DFT results

| Crystal | Symmetry | System | Functional | Remark | Result |
|---|---|---|---|---|---|
| SrAl2O4 | P21 | - | a search for surface states (r²SCAN) | may differ on a face or cut of like energy | calculated extent of unoccupied surface states into the band gap 0.10 eV; calculated extent of occupied surface states into the band gap 1.06 eV; calculated energy range of the band gap covered by surface states 1.17 eV |
| NbSi15B8P8 | C2 | - | r2SCAN | - | formation energy per atom -0.14 eV atom⁻¹ |
| ordered Mg0.2Zn0.8Te | P3m1 | - | HSE06 | - | calculated band gap 2.29 eV |
| Ba2ZnAs2 | Ibam | - | HSE06 | - | calculated min. direct gap 1.36 eV; calculated band gap in the presence of spin-orbit coupling 1.14 eV |
| Ce3Th4O14 | C2/m | - | r2SCAN | - | calculated density 8.80 g/cm3; E_hull (compound itself excluded from the hull) 8 meV atom⁻¹; atomisation energy per atom 7.58 eV atom⁻¹ |
| LiGeON | Pca21 | - | r²SCAN+rVV10 | - | formation energy per atom -1.36 eV atom⁻¹ |
| Ag24Sb7SiS32 (11-1) surface | Cm | - | r2SCAN | - | E_surf 0.30 J m⁻² |
| Li6CdPb | R-3m | - | r²SCAN+rVV10 | - | elongation of the Wulff shape 1; flatness of the Wulff polyhedron 1.01; surface energy weighted by Wulff facet area fractions 0.696 J m⁻²; formation energy of a 5-nanometer particle -0.175 eV atom⁻¹; Wadell sphericity of the Wulff polyhedron 0.97 |
| Ba6Al2O8(O2) | I4/m | - | DD-RSH-CAM with spin-orbit coupling | - | offset of the lowest direct gap above the band gap calculated with DD-RSH-CAM 0.22 eV |
| ordered Hg0.75Zn0.25S | P-43m | neutral Zn-site vacancy, Zn-rich limit | r²SCAN+rVV10 | - | formation energy 3.60 eV |
| Cu3Au-type La3In | Pm-3m | - | PBEsol | - | surface energy weighted by Wulff facet area fractions 0.893 J m⁻²; Wulff area fraction of the main facet family 66 %; flatness of the Wulff polyhedron 1; elongation of the Wulff shape 1; Wadell sphericity of the Wulff polyhedron 0.93; formation energy of a 5-nanometer particle -0.104 eV atom⁻¹ |
| In2Te | P-3m1 | - | r2SCAN | - | shear modulus 16 GPa; E-modulus 40 GPa |
| MgGa2GeN4 | Pmn2_1 | - | r2SCAN | - | magnetization M 0.00 μB/atom |
| Cs4Ca3Cl10 | I4/mmm | - | r²SCAN+rVV10 | - | volume per atom 32.5 Å3/atom |
| CeCr2Al20 | Fd-3m | - | r2SCAN | - | formation energy per atom -0.17 eV atom⁻¹ |
| LiPd2Bi | Fm-3m | - | r2SCAN | - | shear modulus 17 GPa; E-modulus 47 GPa |